First-principles data

PBEsol gives MgScAlHfO6 (No. 146) a calculated band gap E_g of 4.56 eV.

r2SCAN gives Cs2NiRhS4 (P2/c) an electronic DOS in a window of about ±0.4 eV centered on the Fermi energy of 0.283 states/eV per atom, a spin polarization ratio near the Fermi energy of 91.56 % and a largest on-site spin moment of 0.953 Bohr magnetons.